Formula  Space group  Functional  Result
Sr4Se3Te  I4/mmm  PET-MAD-S 1.6 (machine-learned potential)  C44 20.64 GPa; isotropic Poisson ratio (VRH) 0.230; aggregate compressional wave velocity VP 4.135 km/s; transverse sound velocity vt of the polycrystalline aggregate 2.448 km/s; θD from elastic constants 253.1 K
Br6 Sb1 Tl1  C2/m  PBEsol  volumetric mass density 4.551 g/cm^3; average nearest-neighbor distance ⟨dNN⟩ 2.683 Å; lattice parameter along the a axis 10.26 Å; b lattice parameter 8.287 Å; c-axis lattice parameter 8.348 Å; conventional unit cell angle β 124.1 degrees